First-principles data

r²SCAN predicts that the barium palladium oxide BaPd2O4 [I4_1/a, #88] has a largest local moment of 0.44 μB, a μ_0M_s of 0.23 T, a magnitude of the spin polarisation of the Fermi-level density of states of 92 % and a min(E_non-FM) − EFM of 7 meV per magnetic atom.

r2SCAN+rVV10 predicts that the barium cobalt nitride BaCo2N2 [I4/mcm, #140] (remark: the magnetic order is undecided) has a magnetization M of 0.00 μ_B/atom.

r²SCAN gives the samarium nickel germanide SmNi2Ge2 [I4/mmm, #139] a shear modulus of 56 GPa and a Young's modulus of elasticity of 145 GPa.

HSE06+D3 gives ordered AgIn0.5Ga0.5S2 [I-4, #82] an enthalpy of formation of -0.58 eV atom⁻¹.

strained cells' stresses (r2SCAN+rVV10) gives the zinc scandium selenide ZnSc2Se4 [Fd-3m, #227] (temperature: 600, carriers: electrons, doping: 19) a longitudinal elastic modulus (AMSET input) of 110 GPa.

r2SCAN+rVV10 gives the Ba-Ni-Ag compound Ba6NiAg2 [P2_1/c, #14] an enthalpy of formation of -0.07 eV atom⁻¹.

r²SCAN predicts that the (112) surface of Rh3Cu [I4/mmm] has a surface energy γ of 2.04 J m-2.

an optimally tuned hybrid (PBE-based, with a spin-orbit correction) predicts that Mg2Ga2Se4S [P-3m1, #164] has an offset of the lowest direct gap above the band gap, calculated with the optimally tuned hybrid of 0.00 eV.

Boltzmann equation in r2SCAN+U gives the nickel vanadium oxide NiVO3 [P-1, #2] (remark: without scattering by spins) a κL,max/κL,min at 300 K from the r²SCAN+U phonon BTE of 1.20, a lattice thermal conductivity along the least conductive direction at 300 K (BTE, r2SCAN+U) of 11.18 W/mK and a κl,avg (300 K, phonon BTE, r2SCAN+U) of 12.38 W/mK.

r²SCAN predicts that the iron cobalt aluminum boride Fe2CoAl2B2 [Cmmm, #65] has a shear modulus of 136 GPa and a Young's modulus of elasticity of 331 GPa.

r²SCAN gives a (101) slab of yttrium osmium silicide YOsSi [Pnma, #62] a WF of 2.89 eV.

GW (G0W0@r2SCAN) predicts that LiSiBO4 [I-4, #82] has a computed energy gap of 10.27 eV.

r2SCAN+rVV10 gives a (103) slab of La-Cu-In compound LaCu2In2 [P4/nmm, #129] a surface energy γ of 1.25 J m-2.

Experiment gives MnTe (P63/mmc) a cohesive energy of 585 kJ/mol (heats of formation). Experiment gives MnTe (hexagonal, P63/mmc) a density of 6 g/cm³ (298 K). r²SCAN predicts that MnTe [F-43m] has a D_calc of 4.83 g/cm^3, an energy relative to competing phases of 21 meV atom⁻¹ and an atomization energy per atom of 3.34 eV atom⁻¹.

In the lab, SnS2 (P-3m1) shows a cohesive energy of 3.49 eV per atom (heats of formation). In the lab, SnS2 (α) shows a density of 4.5 g/cm³. r²SCAN predicts that the tin sulfide SnS2 [Fdd2, #43] has a D_calc of 3.15 g/cm^3, an energy relative to competing phases of 80 meV atom⁻¹ and an atomization energy per atom of 3.47 eV atom⁻¹.

r2SCAN+rVV10 predicts that the lithium niobium selenide LiNb2Se4 [P-3m1, #164] has a cell volume per atom of 19.7 A^3/atom.